Simulation summary

compound, case, theory, remark, oxygen-17 quadrupolar coupling C_Q [MHz]
low-density amorphous InGaZnO4 (5.53 g/cm³), "O atom (bonded to 3 In and 1 Zn; 3.06 Å from the defect) at an O vacancy holding one H (charge -1; as H on metal; the missing O was bonded to 1 In, 1 Ga and 1 Zn; nearest metals Zn at 1.8 Å, In at 2.4 Å, Ga at 2.8 Å, In at 2.9 Å and Zn at 3.0 Å)", HSE06 on r²SCAN geometries, "such values missed their lab check; a learned potential made the glass; metals trap two of the electrons, and in HSE06 such forms are almost never as stable as charge +1; includes a lasting rearrangement of the glass", -1.36